{"compound": "CSi", "space_group": "F-43m", "system": "slip by 1/6[11-2] on (111), in the glide set, with 10×10²⁰ free holes per cm³", "method": "HSE06 on r2SCAN geometries", "remark": "not checked against measurements", "unstable stacking fault energy (relaxed only along the normal) [mJ/m²]": 2509, "fault energy after the whole slip (relaxed only along the normal) [mJ/m²]": -3.1}
{"compound": "one K atom on free-standing monolayer 1H-WS2 with two S vacancies, one in each face and as close as they can be", "method": "r2SCAN+rVV10", "remark": "this method missed its lab check", "binding energy (at its deepest site, against the free atom, positive if bound) [eV]": 2.64, "energy relative to the free atom (at the transition state for passing through) [eV]": 6.59, "energy relative to bulk K (at its deepest site) [eV]": -1.72, "energy relative to bulk K (at the transition state for passing through) [eV]": 7.51, "energy relative to an adatom on the pristine sheet (at its deepest site) [eV]": -1.16, "energy relative to an adatom on the pristine sheet (at the transition state for passing through) [eV]": 8.07}
{"compound": "CO* ⟶ C* + O* on NbSi2(10-12) with Si termination", "method": "harmonic transition-state theory on RPBE//rev-vdW-DF2", "log10 of the forward rate constant in s⁻¹ (200 °C)": -3.0, "log10 of the forward rate constant in s⁻¹ (300 °C)": -0.5, "log10 of the forward rate constant in s⁻¹ (400 °C)": 1.3, "log10 of the reaction probability per collision from the gas (300 °C)": -7.7}
{"compound": "W2B", "space_group": "I4/mcm", "system": "r2SCAN structure", "method": "r2SCAN + Boltzmann transport with a constant mean free path", "remark": "this method missed its lab check; the lattice has imaginary phonons at 295 K in one or more functionals", "apparent carrier density from the size of the mean Hall coefficient at 295 K [×10²² cm⁻³]": 3.96, "Hall mobility at 295 K per nm of mean free path [cm²/(V s)]": 1.87}
{"compound": "B2LuRu", "space_group": "Pnma", "system": "r2SCAN structure, axes b < a < c", "method": "LAK + Boltzmann transport with a constant mean free path", "remark": "the same calculation in r2SCAN missed its lab check", "ordinary weak-field Hall coefficient at 295 K (negative if electron-like) (field along a) [×10⁻¹⁰ m³/C]": 4.29, "ordinary weak-field Hall coefficient at 295 K (negative if electron-like) (field along b) [×10⁻¹⁰ m³/C]": 6.23, "ordinary weak-field Hall coefficient at 295 K (negative if electron-like) (field along c) [×10⁻¹⁰ m³/C]": 2.97, "ordinary weak-field Hall coefficient at 295 K (negative if electron-like) (averaged over directions) [×10⁻¹⁰ m³/C]": 4.50}
{"compound": "α-cristobalite SiO2(101) with 4.9 single silanols per nm²", "system": "reaction OH* + BuSH → SBu* + H2O (BuSH = butanethiol), 1.63 nm² cell, gas at 10 Pa", "method": "transition-state theory on ωB97M-V//r2SCAN+rVV10", "remark": "r2SCAN+rVV10 missed its lab check on sticking probabilities", "Arrhenius activation energy of the reaction from the adsorbed state (250 °C) [eV]": 1.60, "log10 of the rate constant of the reaction from the adsorbed state in s⁻¹ (250 °C)": -3.7, "log10 of the reverse rate constant in s⁻¹ (250 °C)": 7.8, "log10 of the reaction probability per collision (250 °C)": -15.8}
{"compound": "alpha-Al2O3", "space_group": "R-3c", "system": "Pd_Al, net spin 0 μB at charge +1 and 1 μB at charge 0", "method": "r²SCAN", "remark": "such energies were too low in their lab check", "vertical emission energy if radiative (electron capture at charge +1) [eV]": 3.52, "vertical photoionization energy (electron release from charge 0) [eV]": 5.99, "vertical emission energy if radiative (hole capture at charge 0) [eV]": 1.16, "vertical photoionization energy (hole release from charge +1) [eV]": 3.63}
{"compound": "initially bare anatase TiO2(101), after replacing 0.9 O per nm² by 2 F each", "system": "reaction O(surface) + F2(g) → 2 F(surface) + 1/2 O2(g), 1.16 nm² cell", "method": "rev-vdW-DF2//r2SCAN+rVV10", "remark": "not checked against measurements", "mean reaction energy (from zero up to this coverage) [eV]": -4.30}